According to r²SCAN+rVV10, rhombohedral CrSeS in R3m has an unscreened Drude ħω_p of 3.27 eV, a minimum unscreened ħω_p over polarizations of 1.80 eV, a first (lowest) plasmon energy of 6.91 eV, an αs (opaque sample) of 61 %, a T_vis of a 10 nm film of 47 % and an energy width ΔE of the hyperbolic window of 0.00 eV.
According to r²SCAN, hexagonal Pt₂AsTe in P6̄m2 has an unscreened Drude ħω_p of 6.43 eV, a minimum unscreened ħω_p over polarizations of 6.05 eV, a first (lowest) plasmon energy of 11.53 eV, a negative of the ratio of the real to the imaginary part of the permittivity at 633 nm of 0.61, an αs (opaque sample) of 27 % and a T_vis of a 10 nm film of 24 %.
According to r²SCAN, orthorhombic SrAg₅Al₇ in Imm2 has an unscreened Drude ħω_p of 4.77 eV, a minimum unscreened ħω_p over polarizations of 4.50 eV, a first (lowest) plasmon energy of 12.27 eV, a negative of the ratio of the real to the imaginary part of the permittivity at 633 nm of 0.27, an αs (opaque sample) of 33 % and a T_vis of a 10 nm film of 14 %.
At the r²SCAN level, Nb2V5W4 in P-1 shows an unscreened Drude ħω_p of 5.56 eV, a minimum unscreened ħω_p over polarizations of 5.11 eV, a first (lowest) plasmon energy of 10.85 eV, a negative of the ratio of the real to the imaginary part of the permittivity at 633 nm of 0.05, an αs (opaque sample) of 35 % and a T_vis of a 10 nm film of 18 %.
According to r²SCAN, tetragonal Cu₃RuS₄ in I4̄2m has an unscreened Drude ħω_p of 2.01 eV, a minimum unscreened ħω_p over polarizations of 1.39 eV, a first (lowest) plasmon energy of 20.19 eV, a negative of the ratio of the real to the imaginary part of the permittivity at 633 nm of 0.62, an αs (opaque sample) of 44 % and a T_vis of a 10 nm film of 37 %.
According to r²SCAN, IrCuIn2 in Amm2 has an unscreened Drude ħω_p of 5.69 eV, a minimum unscreened ħω_p over polarizations of 3.78 eV, a first (lowest) plasmon energy of 12.26 eV, a negative of the ratio of the real to the imaginary part of the permittivity at 633 nm of 0.09, an αs (opaque sample) of 38 % and a T_vis of a 10 nm film of 27 %.
At the r²SCAN level, tetragonal Hf₂IrZn in P4/mmm shows an unscreened Drude ħω_p of 4.59 eV, a minimum unscreened ħω_p over polarizations of 3.50 eV, a first (lowest) plasmon energy of 13.37 eV, an αs (opaque sample) of 43 %, a T_vis of a 10 nm film of 23 % and an energy width ΔE of the hyperbolic window of 0.00 eV.
At the r²SCAN level, tetragonal LaMn₂Si₂B in P4/mmm shows an unscreened Drude ħω_p of 3.74 eV, a minimum unscreened ħω_p over polarizations of 3.59 eV, a first (lowest) plasmon energy of 15.47 eV, an αs (opaque sample) of 47 %, a T_vis of a 10 nm film of 29 % and an energy width ΔE of the hyperbolic window of 0.00 eV.